Simulation summary

Ir(111) (clean surface), surface Ir atom (bonded to 9 Ir, and to Ti of the adsorbate; 0.1 Å above the adsorbate-free surface's top heavy atom; one of 3 alike) beside the adsorbed product of the step TiCl3* → TiCl2* + Cl* (earlier: TiCl4 dissociates at its bond to Cl), 0.98 nm⁻² coverage / r²SCAN+rVV10 (remark: the product may have lower forms) / shortest Ir–Ir bond: 2.63 Å / longest Ir–Ir bond length: 2.82 Å / Ir(surface)-Ti(adsorbate) bond distance: 2.40 Å
MgF2 (P4_2/mnm, No. 136), (101) cleavage, rutile phase / DFT (r2SCAN) (remark: this method missed its lab check; leaves out plastic flow and lattice trapping) / minimum Griffith mode-I fracture toughness over crack-front directions: 0.54 MPa m^0.5 / Griffith fracture toughness K_Ic (max. over crack front orientations): 0.55 MPa m^0.5
the gas-phase dissociation CHF2OCH3 → CHF2 + OCH3, parent molecule: difluoromethyl methyl ether / B2GP-PLYP-D3(BJ)//ωB97X-D3(BJ) (remark: not checked against measurements) / bond strength (BDE, 0 K): 4.22 eV
amorphous InGaZnO4, In atom (neighbours O at 2.07, 2.11, 2.12, 2.15 and 2.24 Å; nearest metal Zn at 3.02 Å; 4.77 Å from the defect) at an O vacancy (charge +1; the missing O was bonded to 1 In and 3 Ga; nearest metals Ga at 2.0 Å, Ga at 2.3 Å, Ga at 2.4 Å, In at 2.5 Å and Ga at 3.7 Å) / HSE06 on r²SCAN geometries (remark: not checked against measurements; a learned potential made the glass; it may ionize in a larger cell; this method's Ga and In couplings were 30 to 70% too small in two measured radicals; the isotropic part lacks core polarization; this form is never the stable one in HSE06) / ¹¹⁵In Fermi contact hyperfine coupling: 279 MHz / smallest-magnitude principal value of the ¹¹⁵In hyperfine tensor: 277 MHz / principal hyperfine parameter Aii of ¹¹⁵In (second largest in magnitude): 277 MHz / largest-magnitude eigenvalue of the In-115 hyperfine matrix: 285 MHz